Calculated properties

Nb2Se(001) on top of rhombohedral alumina(01-12) by r²SCAN+rVV10 (remark: this method failed a lab check: work of separation) => work of separation 0.961 J m⁻²
interface between lanthanum tantalate and gallium nitride by r²SCAN with hybrid band edges (remark: a learned potential made the glass; this method failed a lab check: barrier for electrons) => conduction-edge offset (insulator minus the semiconductor) 1.68 eV
strontium titanate (110) on top of AlInP2(100) [zincblende (110)] by r²SCAN+rVV10 with HSE06 band edges => valence band offset (film relative to the substrate) -3.15 eV, conduction band offset (film relative to the substrate) -2.00 eV
Pbcn FeAl3Si2(001) on I4/mmm Ba2PbO4(001) by r²SCAN+rVV10 with HSE06 band edges (remark: this method failed a lab check: a barrier's change between two metals on one substrate) => electron barrier height -0.159 eV, hole barrier height 2.57 eV
gallium phosphide (100) on top of ilmenite-type calcium stannate (10-14), fit 2 by r²SCAN+rVV10 with HSE06 band edges => valence band offset (film relative to the substrate) 3.30 eV, conduction band offset (film relative to the substrate) 0.708 eV
indium(001) on top of strontium oxide (100) by r²SCAN+rVV10 (remark: this method failed a lab check: work of separation) => work of separation 0.632 J m⁻²
Bi3Se4(0001) on top of lead tetrafluoride (001) by r²SCAN+rVV10 (remark: this method failed a lab check: work of separation) => work of separation 1.36 J m⁻²
Fm-3m Al(100) on Ia-3 In2O3(110) by r²SCAN+rVV10 (remark: this method failed a lab check: work of separation) => work of separation 2.17 J m⁻²
Zr3P [Pnma, #62], (301) surface by GGA-PBEsol => surface energy 1.98 J m⁻²
I-42d CdSnP2(110) on I-42d ZnSnAs2(110) by r²SCAN+rVV10 => work of separation 1.63 J m⁻², minimum atom–atom distance between film and substrate 2.37 Å, interface dipole potential 0.0437 eV
Ti3Ta5C4 [P2_1, #4] by r²SCAN => ΔE_f -0.70 eV per atom
nickel arsenide on In2AsP(110) by r²SCAN => interfacial energy 0.778 J m⁻²
gallium arsenide (110) with a SrNbO3(100) overlayer by r²SCAN+rVV10 with HSE06 band edges (remark: this method failed a lab check: a barrier's change between two metals on one substrate) => electron barrier height 0.152 eV, hole barrier height 1.15 eV
lead chlorofluoride (001) on top of antimony trisulfide (100) by r²SCAN+rVV10 with HSE06 band edges => valence band offset (film relative to the substrate) -2.36 eV, conduction band offset (film relative to the substrate) 0.146 eV
SrNbO3(101) on top of strontium oxide (100) by r²SCAN+rVV10 (remark: this method failed a lab check: work of separation) => work of separation 1.33 J m⁻²
PtTe(0001) on top of aluminum nitride (10-10) by r²SCAN+rVV10 => minimum atom–atom distance between film and substrate 2.81 Å, interface dipole potential -0.0774 eV